Simulation summary

Within PBEsol, MgTi2Ir (Fm-3m) is found to have a bulk modulus of 157 GPa.
MgZr3As (Pm-3m) was studied in WC, where its volume equals 25.1 Å³ per atom.